Computed values

The (001) surface of CaLaSi2 in Cmcm (13.1 Å film) was studied in r²SCAN+D3(BJ), where its surface energy equals 1.17 J/m².
A (110) slab of ZrTi₂C₃ in I4/mmm, no. 139 (8.9 Å film) was studied in LDA (remark: doubtful: it includes the strain energy of another functional's geometry), where its surface energy equals 1.94 J/m².
A (110) slab of Hf₂ZrC₃ in I4/mmm, no. 139 (4.6 Å film) was studied in MACE-MPA-0 (machine-learned potential), where its surface energy equals 2.01 J/m².
A (100) slab of Cs₂MnF₂Cl₄ in I4/mmm, no. 139 (6.9 Å film) was studied in PBEsol, where its surface energy equals 0.09 J/m².
Within PBEsol, the (110) surface of Mg4ScRh5 in P4/mmm (6.6 Å film) is found to have a surface energy of 1.81 J/m².
Within MACE-MPA-0 (machine-learned potential), a (010) slab of TiCoAl₄ in Amm2, no. 38 (3.9 Å film) is found to have a surface energy of 1.39 J/m².
Within PET-OMat-S (machine-learned potential), a (010) slab of CoCuInBi in Pmc2₁, no. 26 (16.4 Å film) is found to have a surface energy of 0.45 J/m².
A (100) slab of MgNi₂Si₂ in I4/mmm, no. 139 (11.4 Å film) was studied in vdW-DF3-opt2 (remark: doubtful: it includes the strain energy of another functional's geometry), where its surface energy equals 1.53 J/m².
Within PBEsol, a (001) slab of Ta₂Mo₃ in P4/mmm, no. 123 (8.0 Å film) is found to have a surface energy of 3.96 J/m².
A (010) slab of AgSnInSe₃ in Cmcm, no. 63 (13.4 Å film) was studied in PBEsol, where its surface energy equals 0.21 J/m².
A (110) slab of IrRhAl₂ in Fm3̄m, no. 225 (6.3 Å film) was studied in r²SCAN+SOC, where its surface energy equals 2.11 J/m².
A (101̄0) slab of Zr₃Ir₂PdAl₃ in P6̄2m, no. 189 (12.3 Å film) was studied in PBEsol, where its surface energy equals 2.33 J/m².
A (110) slab of Ti₂TaFe in P4/mmm, no. 123 (8.4 Å film) was studied in PET-OMat-S (machine-learned potential), where its surface energy equals 1.96 J/m².
Within SevenNet-l3i5 (machine-learned potential), a (100) slab of LiSr₂RuO₆ in I4/m, no. 87 (10.9 Å film) is found to have a surface energy of 0.62 J/m².
Within vdW-DF3-opt1, the (110) surface of Mg2Rh in Cmcm (12.4 Å film) (remark: doubtful: it includes the strain energy of another functional's geometry) is found to have a surface energy of 1.48 J/m².
Within MS-PBEl, a (100) slab of NbAu in Cmme, no. 67 (3.6 Å film) (remark: doubtful: it includes the strain energy of another functional's geometry) is found to have a surface energy of 1.85 J/m².
The (001) surface of K2IrO4 in C2/m (17.4 Å film) was studied in r²SCAN+D3(BJ) (remark: doubtful: it includes the strain energy of another functional's geometry), where its surface energy equals 0.57 J/m².
Within PBEsol, a (100) slab of Au₃InSb₂ in I4/mmm, no. 139 (7.9 Å film) is found to have a surface energy of 0.76 J/m².
Within PBEsol, a (101) slab of Zr₆C₂N in P4₂/mnm, no. 136 (9.5 Å film) is found to have a surface energy of 2.51 J/m².
A (110) slab of Mo₂C (dimolybdenum carbide) in Pnnm, no. 58 (10.4 Å film) was studied in r²SCAN+D3(BJ)-ATM, where its surface energy equals 3.18 J/m².
Within HSE06, a (110) slab of MnRh₂Ga in Fm3̄m, no. 225 (6.3 Å film) (remark: doubtful: it includes the strain energy of another functional's geometry) is found to have a surface energy of 1.89 J/m².
Within r2SCAN, a (101̄0) slab of Au₂Cu₃In in P6̄2m, no. 189 (12.7 Å film) (remark: doubtful: the cells may differ in a second way, such as a distortion that only some of them made, so their differences needn't come from the stated change) is found to have a surface energy of 1.00 J/m².
The (101) surface of TiAu2 in I4/mmm (12.7 Å film) was studied in HSE06 (remark: doubtful: it includes the strain energy of another functional's geometry), where its surface energy equals 1.90 J/m².
Within r²SCAN+SOC, a (101̄0) slab of CaPt₂ in P6₃/mmc, no. 194 (9.3 Å film) (remark: doubtful: it includes the strain energy of another functional's geometry) is found to have a surface energy of 1.40 J/m².